Simulation summary

tetragonal YFeSi (space group P4/nmm), no spin | DFT-r2SCAN | density ρ: 5.45 g/cm^3 | atomization energy per atom: 4.98 eV per atom | density of states at the Fermi level: 0.77 per eV per atom
orthorhombic Sm4Tl3Si2 (space group Cmmm) | DFT-r2SCAN | density ρ: 9.09 g/cm^3 | decomposition energy (negative if stable): 40 meV/atom | density of states at the Fermi level: 0.46 per eV per atom
Na2BaCu2As2 (space group Pm) | DFT-r2SCAN | density ρ: 4.15 g/cm^3 | decomposition energy (negative if stable): 97 meV/atom | atomization energy per atom: 3.09 eV per atom
tetragonal ThMn2CuGe (space group I4mm) | DFT-r2SCAN | density ρ: 8.55 g/cm^3 | atomization energy per atom: 4.41 eV per atom | density of states at the Fermi level: 0.401 per eV per atom
trigonal RbAlW2O8 (space group P-3m1) | DFT-r2SCAN | density ρ: 5.01 g/cm^3 | decomposition energy (negative if stable): 14 meV/atom | atomization energy per atom: 6.14 eV per atom
HfFeSb (space group Pnma) | DFT-r2SCAN | density ρ: 10.90 g/cm^3 | decomposition energy (negative if stable): 118 meV/atom | atomization energy per atom: 4.82 eV per atom | density of states at the Fermi level: 0.22 per eV per atom
K3VO4 (space group I-42m) | DFT-r2SCAN | density ρ: 2.61 g/cm^3 | atomization energy per atom: 4.64 eV per atom
Sr2Cu3O2(BO3)2 (space group C2/m) | DFT-r2SCAN | density ρ: 4.12 g/cm^3 | decomposition energy (negative if stable): 115 meV/atom | atomization energy per atom: 5.37 eV per atom